Compound  Theory  Remark  Result
CaS(100) (Fm-3m) with a Pd3B(001) (Pnma) overlayer  r2SCAN+rVV10 with HSE06 band edges  this method failed a lab check: a barrier's change between two metals on one substrate  electron injection barrier 1.18 eV; hole injection barrier 2.21 eV
SiO2(10-10) (P3_221)/LaTaO4(001) (P2_1/c) interface  r2SCAN+rVV10  -  minimum atom–atom distance between film and substrate 1.62 Å
Fm-3m Ir(111) on Pm-3m BaSnO3(110), fit 3  r2SCAN+rVV10  this method failed a lab check: work of separation  ideal work of separation (W_sep) 1.87 J m⁻²
Ca2AsI(0001) (R-3m)/BeS(110) (F-43m) interface  r2SCAN+rVV10  -  ideal work of separation (W_sep) 0.0878 J m⁻²; minimum atom–atom distance between film and substrate 2.55 Å; interfacial dipole energy -0.795 eV